Task: estimate the r2SCAN result for the (010) surface plane of ordered Ba0.75Ca0.25O (Amm2).
Answer: surface energy per unit area 0.57 J/m^2

Q: What does r2SCAN give for the (010) surface plane of AlNaTe2 (Pmc21)?
A: The surface energy per unit area is 0.16 J/m^2.

Q: What does r2SCAN give for ScCo2Sr2N3 (P2/m)?
A: The density ρ is 4.84 g/cm³, the ΔE vs. competing phases is 107 meV atom⁻¹ and the cohesive energy of the solid is 4.81 eV atom⁻¹.

Q: What does r2SCAN give for Ti3Si (I-4)?
A: The maximum atomic magnetic moment μ_max is 0.40 μ_B, the magnetisation μ0M is 0.00 T, the magnitude of the spin polarisation of the Fermi-level density of states is 0.00 % and the min(E_non-FM) − EFM is -6 meV per magnetic atom.

Task: estimate the r²SCAN+rVV10 result for NbSnF6 (C2/m).
Answer: theoretical energy band gap 1.31 eV

Experimentally, As2S5 (amorphous) has an optical gap of 2.2 eV (optical absorption edge).
Task: estimate the HSE06 result for As2S5 (Fdd2).
Answer: theoretical energy band gap 2.99 eV

Task: estimate the r2SCAN result for LiLa2V3O12C2 (P-1).
Answer: V/N 11.3 A^3/atom

Q: What does r2SCAN give for CuPtTa (Pnma)?
A: The V/N is 14.9 A^3/atom.

Task: estimate the r2SCAN result for MnLiP (Pbam).
Answer: V/N 16.3 A^3/atom

Task: estimate the r2SCAN result for ZnCr2TiN2 (P63/mmc).
Answer: bulk modulus B0 164 GPa

Q: What does r²SCAN+rVV10 give for Ca4HfSi4O14·5H2O (P1)?
A: The net magnetization is 0.00 μB per atom.

Task: estimate the r2SCAN result for Ru4Si3 (Pnma) (treated as non-magnetic).
Answer: V/N 12.7 A^3/atom